Simulation summary

| Compound | Case | Theory | Remark | Result |
|---|---|---|---|---|
| chalcopyrite CuAlTe2 (110)/zinc-blende ZnTe (110) heterointerface | - | HSE06 | this method missed its lab check | conduction band offset (CuAlTe2 relative to ZnTe) 0.30 eV |
| Si0.78125Ge0.21875/Si0.9375Ge0.0625 on Si(001) | - | HSE06+SOC | - | conduction band offset (Si0.9375Ge0.0625 relative to Si0.78125Ge0.21875) -0.048 eV; valence band offset (Si0.78125Ge0.21875 relative to Si0.9375Ge0.0625) 0.165 eV; calculated energy gap of Si0.78125Ge0.21875 0.956 eV; calculated energy gap of Si0.9375Ge0.0625 1.073 eV |
| junction between AlxGa1−xAs (x = 0.9375) and In0.4375Al0.0625Ga0.5P (substrate: GaAs(001)) | - | HSE06+SOC | - | conduction band offset (In0.4375Al0.0625Ga0.5P relative to Al0.9375Ga0.0625As) 0.085 eV; valence band offset (Al0.9375Ga0.0625As relative to In0.4375Al0.0625Ga0.5P) 0.005 eV; calculated energy gap of Al0.9375Ga0.0625As 1.968 eV; calculated energy gap of In0.4375Al0.0625Ga0.5P 2.058 eV |
| orthorhombic SrRuO3 (010) on a cubic GaAs (100) substrate | - | r²SCAN+rVV10 with HSE06 band edges | this method failed a lab check: a barrier's change between two metals on one substrate | n-SBH 0.72 eV; p-SBH 0.59 eV |
| Zr5Si3/InGaP2 (001) Schottky contact | - | r²SCAN with HSE06 band edges | this method failed a lab check: a barrier's change between two contacts on one III–V crystal; this method failed a lab check: a barrier's change between two nitrides or other such compounds on Si or Ge | n-SBH 0.79 eV; p-SBH 0.94 eV |
| fcc Au (111) on an orthorhombic PbO (100) substrate | - | r²SCAN+rVV10 with HSE06 band edges | this method failed a lab check: a barrier's change between two metals on one substrate | n-SBH 1.23 eV; p-SBH 1.67 eV |
| Co_Ti substitutional defect at the Si0.5Ge0.5(001)/C49-TiSi2(010) interface | 1.62×10¹⁴ atoms/cm² | HSE06 | another sort of site lies lower; an idealized interface; the same calculation in r2SCAN failed its lab check | interface segregation energy relative to bulk C49-TiSi2 -1.65 eV; ΔΦBn (doped − undoped) -0.03 eV |
| orthorhombic Ba2ZnBi2 (010)/tetragonal CuGaSe2 (101) | - | r²SCAN+rVV10 | - | interfacial work of separation 0.67 J/m^2; shortest interfacial contact distance 2.86 Å; interfacial dipole energy -1.89 eV |
| Bi in place of Si at the interface of NiSi2(001) on Si(001) | 1.69×10¹⁴ per cm² | r²SCAN | the Fermi level reaches a band edge; an idealized interface; this method failed its lab check | ΔΦBn (doped − undoped) -0.25 eV |
| hexagonal TaB2 (10-12) on an orthorhombic Sr3GeO (010) substrate | - | r²SCAN+rVV10 with HSE06 band edges | this method failed a lab check: a barrier's change between two metals on one substrate | n-SBH 0.76 eV; p-SBH -0.10 eV |
| Ti2Pd on AlN(000-1) | - | r²SCAN | - | interfacial energy γ 1.79 J/m^2 |
| tetragonal CoPt (100)/cubic AlP (110) | - | r²SCAN+rVV10 | this method failed a lab check: work of separation | interfacial work of separation 2.83 J/m^2 |
| Fm-3m Au(111) on I41/amd TiO2(101) | - | r²SCAN+rVV10 | this method failed a lab check: work of separation | interfacial work of separation 0.58 J/m^2 |
| fcc Ni (111) on a rutile CoF2 (110) substrate | - | r²SCAN+rVV10 with HSE06 band edges | this method failed a lab check: a barrier's change between two metals on one substrate | n-SBH 2.70 eV; p-SBH 2.27 eV |
| BaOs/HfO2 stack | - | r²SCAN | a learned potential made the glass | workfunction of the detached gate metal 2.232 eV; ideal work of separation with unrelaxed surfaces 2.006 J/m^2 |
| junction between PbSnO3 and Ba0.5Sr0.5Zr0.25Sn0.75O3 (substrate: PbSnO3(001)) | - | a dielectric-dependent hybrid+SOC | - | valence band offset (PbSnO3 relative to Ba0.5Sr0.5Zr0.25Sn0.75O3) 0.996 eV; calculated energy gap of PbSnO3 3.003 eV; calculated energy gap of Ba0.5Sr0.5Zr0.25Sn0.75O3 5.093 eV |